First-principles data

| Formula | Space group | System | Functional | Remark | Result |
|---|---|---|---|---|---|
| Sn$_{5}$Se$_{5}$S | C2/m, #12 | (100) face, 12.2-Å-thick slab | DFT (LDA) | - | density of states within about 0.2 eV of the Fermi level 0.624 states/eV per atom |
| MoNiCu | P-6m2 | (11-20) surface, 6.1 Å film | DFT (r2SCAN) | - | density of states within about 0.2 eV of the Fermi level 1.152 states/eV per atom |
| La$_{2}$Fe$_{3}$ intermetallic | P-3m1, #164 | (10-10) face, 7.0-Å-thick slab | DFT (PBEsol) | - | density of states within about 0.2 eV of the Fermi level 1.185 states/eV per atom; spin polarisation near the Fermi level 20.37 %; largest spin moment on one atom 1.720 μB |
| Ni3GaTe2 | P63/mmc | sheet, 2 layers | r²SCAN+rVV10 | - | density of states within about 0.2 eV of the Fermi level 0.586 states/eV per atom |
| AgSnBi intermetallic | I4mm, #107 | (110) face, 11.9-Å-thick slab | HISS | - | density of states within about 0.2 eV of the Fermi level 0.318 states/eV per atom |
| V5Mo4 | I4/mmm | (110) surface, 6.4 Å film | r²SCAN+D3(BJ)-ATM | - | density of states within about 0.2 eV of the Fermi level 1.119 states/eV per atom |
| Sc$_{2}$Zr$_{3}$Zn$_{2}$ intermetallic | R3m, #160 | (11-20) face, 4.8-Å-thick slab | DFT (r2SCAN) | doubtful: the average over energy may be far from the value at the Fermi level itself, and can even change the other way | density of states within about 0.2 eV of the Fermi level 1.216 states/eV per atom |
| SrCa$_{2}$Ir intermetallic | Cmcm, #63 | (001) face, 4.6-Å-thick slab | r²SCAN+SOC | - | density of states within about 0.2 eV of the Fermi level 0.555 states/eV per atom |